HSE06 on r2SCAN+rVV10 geometries predicts that polar orthorhombic (space group No. 29) ZrO₂ with Y on 6.25% of cation sites, compensating V_O on 1.56% and uncompensated V_O on 3.12% of O sites (zero pressure, single Zr₃₀Y₂O₆₁ SQS realization, uniform (no nucleation or domain walls) switching through the tetragonal phase) (remark: not checked against measurements) has a polarization reversal barrier of 46.1 meV per formula unit.
r2SCAN gives F on O's site in monoclinic HfO2 (P21/c) (charge -1, on the O site with 3 Hf at 2.04 to 2.14 Å) a Bader partial charge q on one hafnium atom lying 4.5 Å from the defect center of 2.49 e, a Bader partial charge q on one hafnium atom lying 4.8 Å from the defect center of 2.60 e, a Bader partial charge q on one hafnium atom lying 5.3 Å from the defect center of 2.46 e and a Bader partial charge q on one oxygen atom lying 5.5 Å from the defect center of -1.36 e.
r2SCAN with half a core hole predicts that the mean spectrum of 8 random O atoms in non-crystalline InGaZnO₄ formed by cooling at 270 kelvin per picosecond (defect-free, melt-quenched sample 4, broadened by 1 eV, energy scale aligned to the experimental peak of ZnO) (remark: not checked against measurements; a learned potential made the glass) has an O K-edge XANES peak height (absolute cross section, peak 1 of 2) of 0.91 Mb and an absolute height of the 2nd of 2 peaks in the oxygen K-edge absorption spectrum of 0.92 Mb.
r2SCAN (VASP) gives substitutional Ge on the P sublattice at an anti-phase boundary on (110) in GaP (F4̄3m, cubic) (after in-plane rigid-body translation from the ideal configuration, in the -1 charge state) a Bader charge of Ge at the site nearest the fault plane of -0.1 e, a minimum Ge–P separation for the site nearest the fault plane of 2.332 angstrom, an off-center displacement of Ge at the site closest to the fault plane of 0.04 angstrom, a germanium Bader net charge away from the fault (bulk-like site) of -0.4 e, a distance from Ge to its nearest Ga neighbor in the bulk-like region far from the fault of 2.368 angstrom and an off-site shift Δr(Ge) at a site remote from the fault of 0.00 angstrom.
r2SCAN gives wurtzite ZnO with Mg on 33.3% of the cation sites ((0001) film at +2% biaxial strain, one quasi-random Zn32Mg16O48 cell, uniform polarization reversal through the layered hexagonal structure) a half the switched polarization along c of 73.1 μC cm⁻².
LDA gives wurtzite AlN with Be on 25% of the cation sites and Ge on 25% of the cation sites (stress-free, one quasi-random Al24Be12Ge12N48 cell) (remark: not checked against measurements) an a of 3.024 angstrom and a lattice parameter c of 4.886 angstrom.
r2SCAN+rVV10//rev-vdW-DF2 gives surface decomposition of Nb(CH₃)Cl* to Nb(CH₃)* + Cl* on the Si termination of NbSi₂(101̄2) (remark: this method puts whole depositions too far uphill) an energy of reaction with all species adsorbed separately of 0.27 eV.
RPBE on r2SCAN geometries gives Ti vacancy diffusion in TiRu (Pm3̄m, cubic) (host-atom diffusion) (remark: not checked against measurements; activation energies built on it missed their lab check) a migration barrier in all three dimensions of 2.44 eV.
scalar-relativistic Hartree-Fock predicts that an isolated K⁰–Sn⁰ atom pair (b = 0 trajectory on the lowest electronic state found, as a function of relative translational energy) (remark: not checked against measurements) has a r_min at 1 eV of 2.442 angstrom, a r_min at 3 eV of 2.213 angstrom, a r_min at 10 eV of 1.826 angstrom, a r_min at 30 eV of 1.480 angstrom, a r_min at 100 eV of 1.134 angstrom and a r_min at 300 eV of 0.845 angstrom.
r2SCAN gives interstitial Fe in 4H-SiC (P63mc) (net spin 0 μB at charge +2 and 1 μB at charge +1, in a metastable form at charge +1) (remark: such values missed their lab check) a Franck–Condon shift d_FC in charge state +2, from the geometry of charge state +1 of 0.37 eV, a Huang–Rhys factor on the q = +2 potential energy surface, starting from the q = +1 structure of 5.5, an accepting-mode phonon energy ħΩ for charge state +2, along the +2/+1 configuration coordinate of 60 meV, a Franck–Condon shift d_FC in charge state +1, from the geometry of charge state +2 of 0.35 eV, a Huang–Rhys factor on the q = +1 potential energy surface, starting from the q = +2 structure of 5.2 and an accepting-mode phonon energy ħΩ for charge state +1, along the +2/+1 configuration coordinate of 58 meV.
LAK + Landauer transport gives the fcc Ir(111) / D022 Al3Nb(112) junction (bottom-to-top order, 13:3 surface-cell match, maximum strain 2.2%, 21° twist between close-packed rows of successive crystals) (remark: the same calculation in r2SCAN missed its lab check on sharp joins of pure metals; an idealized interface; sensitive to the cell, as the crystal has few channels) a Sharvin-corrected specific resistance of 9.17 fΩ m², an average electron reflection coefficient, incident from the bottom Ir of 96.4 %, an average electron reflection probability on incidence from the upper Al₃Nb of 25.6 % and a specific Landauer conductance (per unit area) of 0.06656 ×10¹⁵ S/m².
RPBE on r2SCAN+rVV10 geometries predicts that isolated W atom on defective free-standing ML GaSe (one V_Se, upper face) (remark: the same calculation in r2SCAN+rVV10 missed its lab check) has a binding energy at the most stable site, relative to the free atom (positive = bound) of 5.66 eV, a penetration transition-state energy vs. free atom of -0.76 eV, a ΔE at the most stable site, relative to an adatom on the defect-free sheet of -5.05 eV and a ΔE_TS for passing through the sheet (ref. adatom on pristine sheet) of -0.15 eV.